Computed values

With HSE06, we obtain for Mg14YSn (P-6m2, No. 187) a density of states within about 0.4 eV of the Fermi energy of 0.424 states/eV per atom.